Relaxed structures from a DFT study of interstitial H near the interface of amorphous La2O3 on amorphous HfO2

They can include metastable forms and reference structures, such as a clean host or a free molecule. Learned potentials proposed many of the starting structures, and made any amorphous part.

A periodic cell (HHf40La36O134, charge +1), relaxed in r2SCAN:
211
Lattice="11 0 0 0 11 0 0 0 24.8596" pbc="T T T"
La 1.985 9.176 0.097
La 1.227 4.711 0.323
O 4.42 6.17 0.296
O 8.276 2.169 0.372
Hf 9.689 7.125 0.358
O 0.605 7.366 0.87
La 7.615 10.552 0.917
O 0.73 10.842 0.872
La 4.382 1.948 1.106
O 8.879 8.531 1.448
O 0.327 3.034 1.509
La 7.596 4.365 1.459
O 5.92 8.576 1.586
O 9.517 5.637 1.726
O 2.917 8.568 2.06
O 6.03 0.604 2.272
O 3.772 3.804 2.376
La 4.061 6.017 2.851
La 0.792 0.801 2.967
O 3.275 0.845 3.131
O 6.406 5.719 3.059
La 4.582 9.794 3.234
La 0.84 7.963 3.345
O 9.521 0.152 3.403
La 7.727 7.714 3.414
O 8.178 3.474 3.534
La 10.617 4.282 3.677
O 1.612 5.858 3.753
La 7.601 1.234 4.004
O 0.998 2.593 4.534
La 3.487 2.783 4.535
O 9.766 7.838 4.463
O 6.643 9.422 4.525
O 1.153 10.028 4.479
O 4.314 4.951 5.047
O 3.911 8.177 4.975
O 5.804 2.263 5.277
La 6.642 4.511 5.258
La 9.916 10.078 5.669
O 7.361 6.653 5.821
O 10.014 4.365 5.876
O 8.554 0.941 6.197
La 2.699 10.461 6.238
La 2.653 6.389 6.327
O 0.727 7.67 6.484
La 5.718 8.221 6.533
La 9.642 6.568 6.611
O 2.852 1.917 6.739
La 0.487 2.596 6.879
O 5.108 10.448 7.123
O 0.62 10.863 7.176
La 6.62 1.215 7.4
O 1.665 4.547 7.648
O 9.15 8.841 7.627
O 3.145 8.633 7.844
O 4.358 5.787 7.911
O 6.489 3.49 8.008
La 3.919 3.474 8.259
La 0.707 8.837 8.515
O 9.581 6.103 8.965
O 5.992 8.078 9.122
O 0.473 2.367 9.289
La 4.452 9.952 9.374
O 7.413 0.206 9.528
O 4.482 1.373 9.546
La 7.686 4.85 9.54
La 8.148 8.899 9.657
La 0.554 4.907 9.85
La 3.984 6.611 9.964
O 1.703 7.078 10.025
O 2.188 10.315 9.952
La 9.7 1.012 10.169
O 10.317 9.707 10.343
O 2.816 3.977 10.392
O 9.115 3.401 10.526
La 2.151 1.442 10.643
O 5.822 4.136 11.073
La 6.103 1.813 11.25
O 3.948 8.579 11.567
La 1.405 8.884 11.71
O 7.856 5.825 11.813
O 8.334 1.208 12.12
O 0.123 1.446 12.238
O 3.859 1.665 12.358
O 0.823 4.806 12.398
O 4.323 5.873 12.36
O 7.742 9.539 12.371
O 10.76 7.395 12.498
La 3.021 3.909 12.796
Hf 6.267 5.107 12.806
La 9.567 3.282 12.851
La 8.534 7.569 13.119
O 2.043 10.764 13.204
O 7.135 3.297 13.331
Hf 4.203 7.693 13.334
Hf 7.995 0.034 13.618
O 6.035 0.751 13.581
O 2.211 7.535 13.606
H 10.431 9.092 13.611
O 6.182 7.147 13.669
Hf 0.7 6.24 13.842
Hf 3.884 0.37 13.98
Hf 0.504 0.71 14.163
O 10.06 9.813 14.153
O 4.412 9.439 14.417
O 9.559 1.422 14.511
O 5.171 4.373 14.482
O 1.367 2.41 14.608
O 10.563 4.571 14.731
O 2.342 5.098 14.9
O 7.847 5.829 14.887
Hf 6.252 2.471 14.965
O 4.187 1.988 15.061
O 10.241 7.212 15.051
O 7.637 8.962 15.439
O 4.426 7.069 15.49
O 7.467 0.803 15.677
Hf 6.504 7.113 15.775
O 2.685 10.895 15.876
Hf 1.108 3.794 16.033
O 8.066 3.361 16.06
Hf 4.097 4.923 16.122
O 0.004 0.16 16.228
Hf 9.327 5.346 16.168
Hf 9.628 8.759 16.204
Hf 3.927 9.119 16.41
O 5.1 0.028 16.47
Hf 9.289 1.429 16.673
O 5.444 3.02 16.871
O 2.91 3.447 16.86
O 0.353 5.694 16.907
Hf 6.812 10.282 17.043
O 8.644 7.151 17.084
Hf 3.761 1.54 17.175
O 10.642 2.944 17.158
O 5.903 5.584 17.201
O 2.206 8.398 17.181
O 5.737 8.469 17.221
O 8.824 10.42 17.423
Hf 1.423 10.384 17.546
O 3.312 6.058 17.639
O 10.843 8.919 17.761
Hf 7.089 3.64 17.89
O 1.846 1.405 18.046
O 8.732 4.862 18.096
O 7.876 1.803 18.199
Hf 1.406 6.637 18.312
O 3.472 10.343 18.25
O 1.409 4.512 18.987
Hf 4.808 6.259 18.976
O 6.246 10.324 18.984
O 10.096 1.055 19.099
O 4.621 1.695 19.135
Hf 0.561 2.64 19.176
O 8.478 8.49 19.231
Hf 8.867 6.488 19.251
Hf 9.837 10.018 19.354
O 6.824 6.511 19.633
O 0.917 10.319 19.567
O 10.844 6.953 19.669
O 4.446 4.551 19.827
O 7.032 3.422 19.886
Hf 4.463 10.793 19.944
O 2.705 6.646 20.084
O 4.77 7.952 20.084
Hf 6.678 8.623 20.154
O 9.933 3.298 20.32
Hf 8.432 1.858 20.365
O 1.714 2.613 20.835
Hf 5.251 2.839 20.802
Hf 2.424 4.678 20.821
O 8.476 10.752 20.793
O 3.151 9.653 21.153
O 9.056 5.846 21.304
O 10.339 9.113 21.254
O 5.74 9.958 21.403
O 0.637 5.204 21.499
Hf 1.224 9.947 21.479
O 4.121 1.061 21.647
O 6.701 1.671 21.646
O 7.564 7.934 21.799
Hf 3.614 7.649 21.857
O 3.723 3.507 22.024
Hf 10.826 7.023 21.952
Hf 10.11 4.035 22.288
O 6.118 4.237 22.308
O 9.085 2.19 22.414
O 1.539 8.121 22.438
Hf 7.351 5.941 22.525
Hf 8.563 9.559 22.55
O 2.985 5.845 22.585
O 1.084 0.446 22.683
O 5.379 6.686 22.691
Hf 2.479 2.016 22.82
Hf 5.003 10.716 23.124
O 0.652 3.13 23.364
O 8.398 4.389 23.445
O 9.699 8.074 23.378
Hf 7.256 2.562 23.5
Hf 4.508 4.771 23.621
O 4.118 8.824 23.645
O 10.619 5.744 23.667
O 6.706 9.434 23.832
O 9.088 10.735 23.969
O 3.366 0.58 24.116
O 6.061 0.982 24.208
O 3.079 3.39 24.376
O 7.418 6.624 24.465
La 10.483 1.441 24.583
Hf 5.689 7.75 24.661
O 5.858 3.633 24.768

A periodic cell (HHf40La36O134, charge +1), relaxed in r2SCAN:
211
Lattice="11 0 0 0 11 0 0 0 24.8596" pbc="T T T"
La 1.982 9.169 0.09
La 1.216 4.709 0.313
O 4.432 6.176 0.283
Hf 9.679 7.124 0.34
O 8.279 2.176 0.369
O 0.601 7.357 0.853
La 7.617 10.555 0.922
O 0.72 10.831 0.868
La 4.368 1.947 1.101
O 8.881 8.527 1.444
O 0.319 3.031 1.492
La 7.589 4.368 1.464
O 5.919 8.586 1.57
O 9.516 5.634 1.711
O 2.905 8.559 2.057
O 6.019 0.611 2.268
O 3.723 3.812 2.356
La 4.041 6.015 2.833
La 0.763 0.798 2.965
O 6.383 5.725 3.047
O 3.254 0.841 3.117
La 4.57 9.797 3.228
La 0.803 7.977 3.321
O 9.49 0.151 3.392
La 7.708 7.718 3.413
O 8.163 3.484 3.538
La 10.606 4.287 3.674
O 1.588 5.883 3.762
La 7.579 1.241 4.009
O 0.977 2.592 4.528
La 3.464 2.778 4.523
O 9.747 7.845 4.462
O 6.623 9.427 4.512
O 1.109 10.032 4.482
O 4.286 4.949 5.028
O 3.876 8.217 4.994
O 5.776 2.27 5.275
La 6.611 4.522 5.269
La 9.886 10.075 5.685
O 7.341 6.667 5.808
O 10.018 4.373 5.867
O 8.516 0.933 6.2
La 2.666 10.46 6.239
La 2.619 6.407 6.294
O 0.695 7.686 6.503
La 5.696 8.235 6.543
La 9.621 6.569 6.611
O 2.825 1.925 6.726
La 0.482 2.613 6.883
O 5.082 10.468 7.118
O 0.576 10.879 7.199
La 6.587 1.228 7.405
O 1.668 4.565 7.63
O 9.122 8.834 7.658
O 4.354 5.854 7.857
O 3.091 8.695 7.865
O 6.474 3.535 7.959
La 3.932 3.509 8.213
La 0.667 8.844 8.538
O 9.612 6.03 8.939
O 5.943 8.124 9.088
O 0.484 2.411 9.314
La 4.396 9.995 9.382
O 7.411 0.223 9.534
O 4.482 1.402 9.533
La 7.698 4.83 9.548
La 8.082 8.896 9.689
La 0.599 4.949 9.835
La 3.993 6.661 9.928
O 1.707 7.109 10.021
O 2.108 10.346 10.013
La 9.708 0.976 10.147
O 2.945 4.1 10.32
O 10.257 9.62 10.412
O 9.034 3.315 10.523
La 2.142 1.475 10.659
O 5.917 4.088 11.159
La 6.159 1.784 11.26
O 3.987 8.636 11.554
O 7.901 5.957 11.757
La 1.346 8.871 11.761
O 8.373 1.163 12.127
O 0.09 1.36 12.197
O 3.859 1.656 12.344
O 0.975 4.603 12.343
O 4.521 5.932 12.301
O 10.789 7.113 12.377
O 7.628 9.52 12.367
La 3.26 3.953 12.684
La 9.618 3.247 12.828
Hf 6.43 5.155 12.841
La 8.694 7.685 13.131
O 2.027 10.721 13.226
Hf 4.315 7.726 13.295
O 7.234 3.304 13.379
O 2.323 7.399 13.45
O 6.023 0.776 13.597
Hf 8.019 10.993 13.621
Hf 0.827 6.099 13.687
O 6.299 7.188 13.719
Hf 3.854 0.376 13.979
Hf 0.388 0.597 14.093
O 9.862 9.914 14.102
O 4.416 9.451 14.415
O 5.236 4.38 14.468
O 9.588 1.568 14.567
O 1.345 2.267 14.625
O 10.605 4.64 14.701
O 2.401 5.021 14.848
O 7.979 5.809 14.83
Hf 6.263 2.453 14.952
O 4.179 1.995 15.054
O 10.722 7.469 15.119
O 4.486 7.064 15.473
O 7.704 8.95 15.487
O 7.496 0.795 15.676
Hf 6.622 7.1 15.784
Hf 1.155 3.706 15.92
H 0.03 6.915 15.918
O 2.718 10.865 15.902
O 8.037 3.36 16.117
Hf 4.132 4.913 16.101
Hf 9.748 9.102 16.067
Hf 9.29 5.143 16.231
O 10.966 10.993 16.173
Hf 3.961 9.089 16.399
O 5.122 0.023 16.482
Hf 9.261 1.479 16.709
O 5.427 3.012 16.857
O 2.91 3.453 16.857
O 0.315 5.762 16.883
O 8.729 7.025 17.009
O 10.616 3.036 17.097
Hf 6.821 10.268 17.058
Hf 3.763 1.534 17.158
O 5.943 5.56 17.196
O 2.239 8.376 17.197
O 5.772 8.448 17.224
O 8.823 10.464 17.428
O 3.344 6.046 17.62
Hf 1.458 10.354 17.557
O 10.856 8.956 17.75
O 1.816 1.412 17.977
Hf 7.019 3.639 17.955
O 7.827 1.801 18.214
O 8.709 4.781 18.18
Hf 1.436 6.616 18.322
O 3.482 10.338 18.267
O 10.101 1.079 18.979
O 1.41 4.538 18.97
Hf 4.83 6.26 18.96
O 6.253 10.329 18.992
O 4.621 1.701 19.133
Hf 0.577 2.657 19.145
Hf 8.894 6.527 19.148
O 8.465 8.522 19.157
Hf 9.852 10.031 19.324
O 6.849 6.521 19.604
O 10.858 6.965 19.649
O 0.924 10.364 19.575
O 4.475 4.547 19.812
O 7.033 3.414 19.934
Hf 4.474 10.796 19.946
O 2.725 6.642 20.072
O 4.781 7.949 20.074
Hf 6.689 8.616 20.139
O 9.961 3.26 20.318
Hf 8.432 1.856 20.37
O 1.731 2.615 20.793
Hf 5.243 2.827 20.819
Hf 2.432 4.684 20.816
O 8.512 10.776 20.777
O 3.156 9.653 21.147
O 10.341 9.11 21.225
O 9.066 5.845 21.276
O 5.749 9.95 21.402
O 0.647 5.205 21.486
Hf 1.226 9.942 21.475
O 4.122 1.061 21.648
O 6.697 1.652 21.657
Hf 3.626 7.654 21.85
O 7.589 7.94 21.776
Hf 10.814 7.023 21.927
O 3.714 3.509 22.019
Hf 10.107 4.042 22.271
O 6.109 4.232 22.311
O 9.08 2.196 22.41
O 1.542 8.113 22.419
Hf 7.362 5.936 22.493
Hf 8.573 9.568 22.54
O 2.997 5.847 22.572
O 1.082 0.445 22.675
O 5.392 6.692 22.673
Hf 2.477 2.014 22.813
Hf 5.013 10.717 23.121
O 0.654 3.128 23.342
O 8.394 4.391 23.425
O 9.72 8.097 23.37
Hf 7.255 2.562 23.504
Hf 4.511 4.773 23.62
O 10.611 5.746 23.647
O 4.126 8.826 23.64
O 6.718 9.436 23.821
O 9.08 10.747 23.962
O 3.365 0.583 24.108
O 6.059 0.981 24.217
O 3.077 3.391 24.365
O 7.436 6.633 24.437
La 10.484 1.442 24.573
Hf 5.705 7.753 24.645
O 5.855 3.632 24.773

A periodic cell (HHf40La36O134, charge +1), relaxed in r2SCAN:
211
Lattice="11 0 0 0 11 0 0 0 24.8596" pbc="T T T"
La 2.002 9.15 0.103
O 4.419 6.162 0.281
O 8.276 2.134 0.388
La 1.232 4.672 0.358
Hf 9.7 7.102 0.364
O 0.612 7.352 0.873
La 7.614 10.533 0.935
O 0.754 10.817 0.883
La 4.364 1.931 1.111
O 0.316 3.001 1.514
La 7.594 4.358 1.469
O 8.882 8.505 1.451
O 5.919 8.585 1.572
O 9.533 5.608 1.722
O 2.926 8.533 2.067
O 6.016 0.603 2.273
O 3.686 3.815 2.346
La 4.04 6.013 2.842
La 0.77 0.802 2.975
O 6.384 5.714 3.042
O 3.26 0.842 3.128
La 4.572 9.793 3.243
La 0.815 7.977 3.348
O 9.493 0.147 3.378
La 7.705 7.711 3.423
O 8.173 3.486 3.546
La 10.603 4.287 3.693
O 1.59 5.877 3.777
La 7.584 1.242 4.002
O 0.981 2.595 4.539
La 3.467 2.787 4.529
O 9.746 7.848 4.46
O 6.622 9.422 4.514
O 1.127 10.037 4.483
O 4.294 4.953 5.036
O 3.882 8.215 5.004
O 5.777 2.271 5.26
La 6.62 4.516 5.283
La 9.89 10.092 5.683
O 7.342 6.666 5.812
O 10.011 4.385 5.883
O 8.506 0.939 6.188
La 2.672 10.476 6.242
La 2.621 6.413 6.308
O 0.701 7.707 6.481
La 9.626 6.59 6.61
La 5.699 8.234 6.556
O 2.845 1.954 6.74
La 0.496 2.638 6.895
O 5.082 10.465 7.126
O 0.588 10.894 7.189
La 6.575 1.242 7.398
O 1.67 4.59 7.647
O 9.099 8.856 7.623
O 6.49 3.554 7.946
O 4.35 5.863 7.883
O 3.091 8.695 7.866
La 3.917 3.537 8.243
La 0.678 8.851 8.53
O 9.603 6.116 8.95
O 5.947 8.133 9.111
O 0.502 2.411 9.292
La 4.391 9.981 9.387
O 7.432 0.276 9.52
O 4.494 1.408 9.518
La 7.702 4.885 9.527
La 8.096 8.954 9.663
La 0.557 4.973 9.891
La 3.95 6.654 9.961
O 1.679 7.129 10.029
O 2.113 10.346 10.007
La 9.734 1.046 10.132
O 10.261 9.703 10.349
O 2.867 4.068 10.369
O 9.142 3.442 10.505
La 2.174 1.489 10.644
O 5.88 4.147 11.068
La 6.136 1.829 11.23
O 3.951 8.62 11.561
O 7.865 5.92 11.785
La 1.265 8.935 11.769
O 8.389 1.249 12.089
O 0.164 1.513 12.198
O 3.908 1.684 12.329
O 4.383 5.905 12.343
O 0.909 4.739 12.432
O 10.747 7.145 12.36
O 7.648 9.572 12.367
La 9.626 3.335 12.819
La 3.076 3.938 12.784
Hf 6.327 5.141 12.787
La 8.619 7.668 13.121
O 2.087 10.811 13.186
O 7.19 3.335 13.338
Hf 4.227 7.722 13.304
O 2.226 7.541 13.548
Hf 8.07 0.066 13.568
O 6.077 0.798 13.572
O 10.153 10.021 13.638
O 6.23 7.159 13.688
Hf 0.72 6.259 13.829
Hf 3.922 0.381 13.943
Hf 0.507 0.735 14.1
H 10.461 9.233 14.144
O 4.448 9.453 14.408
O 9.604 1.532 14.52
O 5.214 4.388 14.481
O 1.375 2.448 14.604
O 10.56 4.661 14.731
Hf 6.266 2.477 14.935
O 2.357 5.116 14.909
O 7.96 5.844 14.91
O 10.47 7.694 14.944
O 4.191 1.994 15.032
O 4.437 7.067 15.475
O 7.723 8.885 15.506
O 7.538 0.756 15.641
Hf 6.519 7.075 15.753
O 2.728 10.898 15.88
Hf 1.139 3.804 16.014
O 8.014 3.339 16.088
Hf 4.107 4.927 16.109
O 0.016 0.092 16.164
Hf 9.269 5.067 16.253
Hf 3.959 9.124 16.392
O 5.145 0.044 16.474
Hf 9.578 8.552 16.466
Hf 9.325 1.369 16.653
O 5.427 2.989 16.85
O 2.923 3.448 16.851
O 0.284 5.732 16.904
Hf 6.849 10.286 17.04
Hf 3.765 1.529 17.147
O 10.583 2.997 17.093
O 8.707 6.914 17.132
O 5.9 5.563 17.195
O 2.24 8.399 17.157
O 5.774 8.467 17.188
O 8.88 10.375 17.439
Hf 1.438 10.37 17.528
O 3.298 6.046 17.63
O 10.93 8.86 17.885
O 1.821 1.415 17.99
Hf 7.027 3.53 17.953
O 7.833 1.713 18.179
O 8.692 4.709 18.22
O 3.481 10.351 18.241
Hf 1.388 6.651 18.292
O 1.395 4.496 18.963
Hf 4.802 6.228 18.962
O 6.272 10.294 18.98
O 10.081 1.055 19.054
O 4.645 1.679 19.13
Hf 0.566 2.628 19.17
O 8.512 8.435 19.16
Hf 8.87 6.383 19.302
Hf 9.857 10.015 19.382
O 6.828 6.474 19.628
O 0.93 10.391 19.583
O 10.844 6.88 19.7
O 4.468 4.511 19.81
O 7.042 3.348 19.939
Hf 4.487 10.767 19.929
O 2.714 6.625 20.067
O 4.791 7.928 20.06
Hf 6.708 8.583 20.127
Hf 8.439 1.821 20.398
O 9.95 3.246 20.352
O 1.723 2.588 20.81
Hf 5.241 2.792 20.828
Hf 2.43 4.662 20.8
O 8.492 10.718 20.805
O 3.164 9.622 21.124
O 10.366 9.08 21.246
O 9.065 5.779 21.336
O 5.753 9.909 21.392
O 0.654 5.156 21.516
Hf 1.244 9.928 21.472
O 4.122 1.029 21.633
O 6.688 1.614 21.686
Hf 3.64 7.636 21.841
O 7.606 7.889 21.763
O 3.713 3.484 22.019
Hf 10.857 6.987 21.959
Hf 10.115 4.002 22.314
O 6.116 4.21 22.32
O 9.075 2.157 22.43
O 1.561 8.093 22.432
Hf 7.358 5.909 22.546
O 3.014 5.828 22.553
Hf 8.568 9.518 22.567
O 1.091 0.416 22.687
O 5.401 6.677 22.686
Hf 2.473 1.994 22.82
Hf 5.026 10.703 23.109
O 0.656 3.084 23.374
O 9.712 8.034 23.373
Hf 7.252 2.531 23.528
O 8.399 4.356 23.476
Hf 4.504 4.752 23.621
O 4.135 8.819 23.634
O 10.637 5.71 23.677
O 6.733 9.404 23.814
O 9.105 10.691 23.986
O 3.381 0.571 24.102
O 6.065 0.947 24.236
O 3.079 3.374 24.368
O 7.423 6.606 24.474
La 10.486 1.401 24.597
Hf 5.695 7.738 24.658
O 5.851 3.61 24.782

A periodic cell (HHf40La36O134, charge -1), relaxed in r2SCAN:
211
Lattice="11 0 0 0 11 0 0 0 24.8596" pbc="T T T"
La 1.986 9.138 0.082
La 1.218 4.689 0.317
O 4.445 6.168 0.29
Hf 9.664 7.103 0.329
O 8.299 2.171 0.357
O 0.596 7.337 0.845
La 7.639 10.548 0.931
O 0.707 10.793 0.856
La 4.364 1.938 1.081
O 0.312 3.003 1.484
La 7.594 4.337 1.474
O 8.894 8.499 1.472
O 5.92 8.565 1.591
O 9.518 5.614 1.717
O 2.889 8.519 2.063
O 6.002 0.589 2.255
O 3.667 3.789 2.341
La 4.026 5.978 2.825
La 0.714 0.748 2.96
O 6.359 5.699 3.042
O 3.22 0.806 3.098
La 4.549 9.77 3.228
La 0.739 7.939 3.279
O 9.433 0.114 3.37
La 7.677 7.689 3.438
O 8.133 3.442 3.554
La 10.575 4.251 3.701
O 1.545 5.861 3.768
La 7.527 1.199 4.043
O 0.923 2.534 4.523
La 3.413 2.729 4.522
O 9.722 7.79 4.499
O 6.583 9.401 4.51
O 1.045 9.969 4.471
O 4.245 4.897 5.008
O 3.818 8.211 5.027
O 5.715 2.216 5.276
La 6.56 4.479 5.315
La 9.841 10.02 5.706
O 7.284 6.645 5.824
O 9.982 4.341 5.884
O 8.461 0.878 6.22
La 2.629 10.407 6.244
La 2.549 6.346 6.278
O 0.639 7.586 6.626
La 5.615 8.193 6.592
O 2.776 1.845 6.709
La 9.559 6.521 6.671
La 0.425 2.512 6.91
O 5.066 10.443 7.149
O 0.523 10.829 7.181
La 6.542 1.203 7.47
O 1.659 4.453 7.576
O 9.113 8.805 7.687
O 6.429 3.58 7.822
O 4.3 5.888 7.799
O 3.018 8.76 7.91
La 3.897 3.479 8.196
La 0.617 8.84 8.617
O 9.504 5.926 8.999
O 5.853 8.091 9.097
O 0.31 2.326 9.314
La 4.303 10.056 9.441
O 4.554 1.445 9.488
O 7.345 0.112 9.576
La 7.599 4.724 9.561
La 7.98 8.829 9.703
La 0.63 4.901 9.801
La 3.991 6.636 9.942
O 1.682 7.072 10.042
O 1.997 10.388 10.082
O 2.981 4.266 10.216
La 9.587 0.821 10.265
O 8.529 2.924 10.484
O 10.176 9.294 10.576
La 1.944 1.514 10.824
O 5.846 4.179 11.16
La 6.191 1.85 11.333
O 3.933 8.622 11.543
La 1.406 8.713 11.849
O 0.812 3.905 11.932
O 8.111 5.57 11.928
O 10.936 1.216 12.187
O 7.508 9.268 12.233
O 3.819 1.772 12.319
O 8.339 0.985 12.354
O 4.467 5.989 12.353
La 3.056 4.083 12.629
La 9.597 3.322 12.78
O 0.113 6.918 12.794
Hf 6.368 5.128 12.928
La 8.854 7.475 12.975
O 1.977 10.681 13.16
Hf 4.395 7.809 13.336
O 7.144 3.229 13.363
O 5.927 0.736 13.597
Hf 7.732 10.647 13.602
O 6.364 7.171 13.663
O 2.456 7.568 13.755
Hf 0.34 0.524 14.04
Hf 3.711 0.52 13.96
O 9.756 10.051 14.084
O 1.789 2.036 14.339
O 4.447 9.6 14.379
O 5.183 4.381 14.489
Hf 0.872 6.649 14.607
O 10.684 4.718 14.653
O 10.227 2.092 14.809
O 2.314 5.001 14.865
O 7.82 5.662 14.861
Hf 6.319 2.372 14.979
O 4.285 1.999 15.131
O 9.897 7.241 15.081
H 0.7 8.661 15.23
O 7.64 9.033 15.408
O 7.708 0.807 15.549
O 4.574 7.206 15.49
Hf 1.041 3.403 15.56
Hf 6.661 7.121 15.789
O 2.797 10.894 15.942
Hf 9.851 9.07 15.979
O 8.099 3.33 16.113
Hf 4.074 4.764 16.14
Hf 9.342 5.358 16.138
O 0.029 0.042 16.17
Hf 4.067 9.149 16.376
O 5.265 0.103 16.538
Hf 9.38 1.527 16.732
O 0.399 6.027 16.745
O 2.764 3.332 16.751
O 5.415 3.065 16.918
O 8.476 7.055 17.099
Hf 6.927 10.282 17.076
Hf 3.795 1.521 17.186
O 10.787 3.058 17.155
O 5.92 5.559 17.215
O 2.389 8.386 17.259
O 5.844 8.493 17.285
O 8.916 10.46 17.406
Hf 1.509 10.326 17.528
O 3.339 5.993 17.591
O 10.91 8.927 17.728
Hf 7.102 3.698 17.886
O 1.872 1.344 18.07
O 8.831 4.818 18.099
O 7.87 1.81 18.195
Hf 1.445 6.669 18.294
O 3.563 10.373 18.273
O 10.158 1.1 18.946
Hf 4.839 6.287 18.915
O 1.435 4.611 18.985
O 6.33 10.362 19.027
Hf 0.653 2.704 19.08
Hf 8.884 6.528 19.145
O 4.656 1.723 19.158
O 8.508 8.541 19.201
Hf 9.901 10.035 19.287
O 6.864 6.516 19.645
O 0.963 10.309 19.559
O 10.855 6.97 19.65
O 4.494 4.593 19.816
O 7.083 3.46 19.882
Hf 4.537 10.821 19.949
O 2.759 6.689 20.078
O 4.81 7.977 20.061
Hf 6.714 8.626 20.134
Hf 8.483 1.882 20.322
O 10.018 3.266 20.308
O 1.788 2.664 20.79
Hf 5.296 2.87 20.787
Hf 2.464 4.721 20.806
O 8.594 10.818 20.775
O 10.371 9.121 21.239
O 3.21 9.686 21.183
O 9.087 5.844 21.285
O 5.807 9.96 21.426
O 0.679 5.232 21.504
Hf 1.262 9.95 21.462
O 6.753 1.696 21.616
O 4.175 1.084 21.663
Hf 3.654 7.663 21.829
O 7.616 7.956 21.788
Hf 10.829 7.037 21.914
O 3.765 3.535 22.01
Hf 10.134 4.053 22.259
O 6.147 4.251 22.309
O 9.117 2.21 22.411
O 1.568 8.123 22.412
Hf 7.387 5.948 22.488
Hf 8.608 9.584 22.513
O 1.104 0.472 22.64
O 3.027 5.866 22.578
O 5.417 6.705 22.68
Hf 2.511 2.038 22.776
Hf 5.018 10.708 23.126
O 0.677 3.14 23.34
O 8.416 4.398 23.427
O 9.739 8.107 23.377
Hf 7.286 2.568 23.481
Hf 4.534 4.781 23.61
O 10.621 5.748 23.653
O 4.137 8.821 23.662
O 6.724 9.432 23.851
O 9.085 10.746 23.962
O 3.368 0.585 24.108
O 6.076 0.989 24.19
O 3.096 3.397 24.349
O 7.458 6.633 24.445
La 10.506 1.438 24.54
Hf 5.719 7.753 24.652
O 5.87 3.629 24.77
